low-density non-crystalline InGaZnO₄ (mass density 5.53 g/cm³), O atom (bonded to 1 In and 1 Ga at 1.80 to 2.00 Å), undefected host, quenched structure no. 6 | HSE06 on r2SCAN geometries (remark: such values missed their lab check; a learned potential made the glass) | oxygen-17 quadrupolar coupling C_Q: 5.11 MHz